Compound  Symmetry  Functional  Result
Sr2Ge5N8  P1  r2SCAN meta-GGA  net spin moment 0.00 μB/atom
Cu1 Mn1 Na1 Te2  Fdd2  a study of an altermagnet's splitting in HSE06 (with r2SCAN's k-mesh correction)  HSE06 mean altermagnetic band splitting 0.086 eV